First-principles data

According to ωB97M-V/SMD//B3LYP-D4, the aqueous cleavage of the Si-O bond of Si(OH)3-OSi(OSiH3)3 (a cluster model of SiO2) by HF (3 further explicit waters, etchant at 1 mol/L, associative path) (remark: this method missed its lab check) has an effective activation Gibbs energy at 25 °C (maximum rise above the lowest preceding minimum, reactants included) of 59.5 kJ/mol, a log10 of the Eyring rate constant per bond (s⁻¹) at 25 °C and 1 M etchant of 2.4 and a log_10 of the second-order transition-state theory rate constant per bond in M⁻¹ s⁻¹ (25 °C, dilute limit) of 2.4.
According to HSE06 on r2SCAN geometries, an O atom (neighbours Ga at 1.81 Å (which has 3 O), Zn at 1.98 Å (4 O), In at 2.11 Å (5 O); 3.19 Å from the defect) at an O vacancy (charge +1; the missing O was bonded to 1 In, 1 Ga and 1 Zn; nearest metals Ga at 1.9 Å, Zn at 2.4 Å, In at 2.5 Å, Zn at 2.9 Å and In at 3.5 Å) in a-In–Ga–Zn–O with cation ratio In:Ga:Zn = 4:2:3 (remark: not checked against measurements; a learned potential made the glass; it may ionize in a larger cell; this form is never the stable one in HSE06) has a ¹⁷O a_iso of -65.4 MHz, a ¹⁷O hyperfine principal value (smallest in magnitude) of -55.0 MHz, an intermediate-magnitude principal value of the ¹⁷O hyperfine tensor of -55.0 MHz and a largest-magnitude ¹⁷O A-tensor principal component of -86.2 MHz.
At the HSE06 on r2SCAN geometries level, a Ga atom (neighbours O at 1.81, 1.83 and 1.83 Å; nearest metal Ga at 2.73 Å; 1.77 Å from the defect) at an O vacancy (charge +1; the missing O was bonded to 1 In and 2 Ga; nearest metals Ga at 1.7 Å, Ga at 1.8 Å, In at 2.5 Å, In at 3.5 Å and In at 3.8 Å) in amorphous In-Ga oxide (In:Ga = 1:1) (remark: not checked against measurements; a learned potential made the glass; this method's Ga and In couplings were 30 to 70% too small in two measured radicals; the isotropic part lacks core polarization; this form is never the stable one in HSE06) shows an isotropic hyperfine parameter for ⁶⁹Ga of 535 MHz, a smallest-magnitude principal value of the ⁶⁹Ga hyperfine tensor of 482 MHz, an intermediate-magnitude principal value of the ⁶⁹Ga hyperfine tensor of 485 MHz and a principal ⁶⁹Ga HFCC (largest in magnitude) of 638 MHz.
According to DFT-LDA, Ca-substituted perovskite SrTiO3 (5 Ca on Sr sites per 8 formula units) (one quasi-random cell, stress-free, space group Pm, pseudocubic axes a ≤ b ≤ c) (remark: not checked against measurements; the perovskite cell's tilts and polarity may come from its cation order; omits the quantum motion that keeps real SrTiO3 non-polar; includes local shifts around the defects) has an average polar displacement of Ti along a of 0.000 angstrom, an average polar displacement of Ti along b of 0.037 angstrom and an avg. Ti polar shift ∥ c of 0.038 angstrom.
According to DFT (r2SCAN), silicon-doped GaAs (F-43m) with a dopant concentration of 3.4×10²⁰ atoms/cm³ (1.56% of the arsenic replaced) (periodic array of neutral dopants, at the undoped r2SCAN lattice, no spin-orbit coupling) (remark: not checked against measurements) has a doped-to-undoped band velocity ratio at the Fermi surface, corrected for supercell band folding of 0.98, a spectral weight of the unfolded band at the Fermi surface of 93 %, a contribution of silicon orbitals to the band on the Fermi surface (FS) of 2.9 % and a replaced-atom character of the undoped band at the Fermi surface of 1.1 %.
At the a collision-limit estimate on r2SCAN-D4//PBE0-D3(BJ) level, the gas-phase reaction FeCp2 → FeCp + Cp (remark: not checked against measurements; a ground state's spin is unsure) shows a log10 of an upper bound on the high-pressure rate constant in s⁻¹ at 200 °C of -26.2, a log10 of an upper bound on the high-pressure rate constant in s⁻¹ at 300 °C of -17.7 and a log10 of an upper bound on the high-pressure rate constant in s⁻¹ at 400 °C of -11.7.
At the DFT (r2SCAN) level, a silicon–titanium defect pair (Si_N–Ti_Si) in beta-N4Si3 (charge +3, Cs symmetry, atom: the defect's Si, with 4 N and 1 Si as neighbours) shows an Einstein frequency along the stiffest axis (all other atoms fixed) of 706 cm⁻¹, an Einstein wavenumber along the intermediate principal axis (all other atoms fixed) of 579 cm⁻¹ and a single-atom vibrational frequency in the softest direction with all other atoms frozen of 451 cm⁻¹.
According to HSE06 on r2SCAN geometries, a Zn atom (bonded to 4 O at 1.87 to 2.12 Å) in a-In–Ga–Zn–O with cation ratio In:Ga:Zn = 2:1:1 (defect-free, quenched sample 7) (remark: such values missed their lab check; a learned potential made the glass) has a QCC C_Q for Zn-67 of -34.1 MHz.
At the r2SCAN-D4//ωB97X-D3(BJ) level, the gas-phase dissociation Ge(vinyl) → Ge + C2H3 (remark: not checked against measurements; an atom's spin-orbit lowering may be too small) shows a BDE(0 K) of 2.94 eV.
At the PBEsol (partly with r2SCAN force constants) + T-matrix and Boltzmann transport level, the hydrogen interstitial in rutile O2Sn [P4_2/mnm] (charge +1, no free-carrier scattering, 1e20 defects/cm³) (remark: the same calculation in r2SCAN missed its lab check on dopants that give free carriers; the defect's scattering is probably a little low) shows a mode-averaged phonon-defect scattering rate at 1.5 THz with only the interatomic force constants (IFCs) perturbed of 0.40 ns⁻¹, a mode-averaged phonon-defect scattering rate at 2 THz with only the interatomic force constants (IFCs) perturbed of 1.7 ns⁻¹, a mode-averaged phonon-defect scattering rate at 3 THz with only the interatomic force constants (IFCs) perturbed of 20 ns⁻¹, a mode-averaged phonon-defect scattering rate at 4 THz with only the interatomic force constants (IFCs) perturbed of 25 ns⁻¹, a mode-averaged phonon-defect scattering rate at 6 THz with only the interatomic force constants (IFCs) perturbed of 34 ns⁻¹ and a mode-averaged phonon-defect scattering rate at 8 THz with only the interatomic force constants (IFCs) perturbed of 37 ns⁻¹.
At the DFT-LDA level, Pca2₁ ZrO2 with an uncompensated oxygen-vacancy concentration of 3.12% of the O sublattice ((001) film at -2% biaxial strain, Zr32O62 cell, single domain, axis 1 the long one and 3 along the polarization as counted from fluorite) (remark: not checked against measurements) shows a piezoelectric constant e33 of -1.64 C/m², a piezoelectric constant e31 of -0.66 C/m², a piezoelectric constant e32 of -1.80 C/m², a piezoelectric constant e15 of -0.03 C/m² and a piezoelectric constant e24 of 0.91 C/m².
According to optB88-vdW//r2SCAN+rVV10, the reaction [C5H4N]* + Hf(NMe2)4 → NMe2* + [C5H4N]Hf(NMe2)3* (Hf(NMe2)4 = tetrakis(dimethylamido)hafnium) at a full inhibitor layer of pyridine (bound by pyridine → C5H4N* + ½ H2; 4.6 per nm²), less one molecule per cell, on Mo (110), bare (1.54 nm² cell) (remark: not checked against measurements; from a constrained structure, not a true saddle) has a ΔETS (vs. separated reactants) of 0.78 eV and a transition-state energy relative to the adsorbed state of 1.58 eV.
At the B2GP-PLYP-D3(BJ)//ωB97X-D3(BJ) level, the gas-phase dissociative electron attachment e⁻ + SiCl3(O2CH) → SiCl2(O2CH) + Cl⁻ (remark: not checked against measurements) shows a thermochemical reaction threshold ΔE(0 K) of 1.18 eV.
According to r2SCAN+rVV10//rev-vdW-DF2, CH3C(CH3)N(a) → CH3C(CH2)N(a) + H(a) on the Al-terminated (110) face of Al3Ta (remark: the same calculation in rev-vdW-DF2 missed its lab check) has an activation energy (Ea) relative to the adsorbed reactant state of 1.18 eV.
According to DFT (r2SCAN), an O atom (bonded to 3 Zn at 1.87 to 1.93 Å) in a-In–Ga–Zn–O with cation ratio In:Ga:Zn = 5:1:6 (defect-free, quenched sample 3) (remark: such values missed their lab check; a learned potential made the glass) has a ¹⁷O C_Q of -2.54 MHz and an EFG asymmetry parameter η of 0.80.
According to PBE0-D3(BJ)/SMD//B3LYP-D4, H3PO4-mediated Si–N bond cleavage in the Si(NHSiH3)2(NH2)-NHSiH3 cluster model of SiN_x in water (3 further explicit waters, etchant at 1 mol/L, associative path) (remark: this method missed its lab check; ωB97M-V's Si-N barriers are far below those from measured etch rates) has an effective activation Gibbs energy at 25 °C (maximum rise above the lowest preceding minimum, reactants included) of 38.3 kJ/mol and a log10 of the Eyring rate constant per bond (s⁻¹) at 25 °C and 1 M etchant of 6.1.